Calculated properties

RhTi2Se6 (C2/m); r²SCAN+rVV10; optical reflectivity R at 450 nm: 38 %; optical reflectivity R at 550 nm: 40 %; optical reflectivity R at 633 nm: 39 %; optical reflectivity R at 650 nm: 38 %
La2SnBi4 (I4/mmm); r²SCAN+rVV10; optical reflectivity R at 450 nm: 56 %; optical reflectivity R at 550 nm: 55 %; optical reflectivity R at 633 nm: 56 %; optical reflectivity R at 650 nm: 56 %
MgRu2Si (Fm-3m); DFT (r2SCAN); optical reflectivity R at 450 nm: 39 %; optical reflectivity R at 550 nm: 25 %; optical reflectivity R at 633 nm: 46 %; optical reflectivity R at 650 nm: 56 %
Ni3S4 (Fd-3m); DFT (r2SCAN); optical reflectivity R at 450 nm: 49 %; optical reflectivity R at 550 nm: 56 %; optical reflectivity R at 633 nm: 59 %; optical reflectivity R at 650 nm: 59 %
Sb3Te (Pmm2); r²SCAN+rVV10; optical reflectivity R at 450 nm: 85 %; optical reflectivity R at 550 nm: 84 %; optical reflectivity R at 633 nm: 84 %; optical reflectivity R at 650 nm: 85 %
Sr2MgZn4Si3 (#115); DFT (r2SCAN); optical reflectivity R at 450 nm: 52 %; optical reflectivity R at 550 nm: 50 %; optical reflectivity R at 633 nm: 51 %; optical reflectivity R at 650 nm: 50 %
La4IrNSe2 (#10); r²SCAN+rVV10; optical reflectivity R at 450 nm: 37 %; optical reflectivity R at 550 nm: 29 %; optical reflectivity R at 633 nm: 25 %; optical reflectivity R at 650 nm: 25 %
Nb4Ir5Ga (#47); DFT (r2SCAN); optical reflectivity R at 450 nm: 59 %; optical reflectivity R at 550 nm: 57 %; optical reflectivity R at 633 nm: 54 %; optical reflectivity R at 650 nm: 53 %
Ca2Pd6BAs (#59); DFT (r2SCAN); optical reflectivity R at 450 nm: 45 %; optical reflectivity R at 550 nm: 46 %; optical reflectivity R at 633 nm: 51 %; optical reflectivity R at 650 nm: 52 %
IrZn8Ga2 (#12); DFT (r2SCAN); optical reflectivity R at 450 nm: 63 %; optical reflectivity R at 550 nm: 60 %; optical reflectivity R at 633 nm: 60 %; optical reflectivity R at 650 nm: 59 %
NiVTe (P-3m1); r²SCAN+rVV10; optical reflectivity R at 450 nm: 51 %; optical reflectivity R at 550 nm: 47 %; optical reflectivity R at 633 nm: 46 %; optical reflectivity R at 650 nm: 45 %
Ti2Ni2Pt2ZnAl (#115); DFT (r2SCAN); optical reflectivity R at 450 nm: 49 %; optical reflectivity R at 550 nm: 49 %; optical reflectivity R at 633 nm: 47 %; optical reflectivity R at 650 nm: 46 %
Cu2MgSbS4 (I-42m); DFT (r2SCAN); optical reflectivity R at 450 nm: 28 %; optical reflectivity R at 550 nm: 29 %; optical reflectivity R at 633 nm: 26 %; optical reflectivity R at 650 nm: 24 %
CoPt2Zn (#47); DFT (r2SCAN); optical reflectivity R at 450 nm: 57 %; optical reflectivity R at 550 nm: 56 %; optical reflectivity R at 633 nm: 56 %; optical reflectivity R at 650 nm: 56 %
NbTe2 (R3m); r²SCAN+rVV10; optical reflectivity R at 450 nm: 36 %; optical reflectivity R at 550 nm: 40 %; optical reflectivity R at 633 nm: 37 %; optical reflectivity R at 650 nm: 37 %
Ca2Pt3Al (R-3m); DFT (r2SCAN); optical reflectivity R at 450 nm: 51 %; optical reflectivity R at 550 nm: 65 %; optical reflectivity R at 633 nm: 68 %; optical reflectivity R at 650 nm: 68 %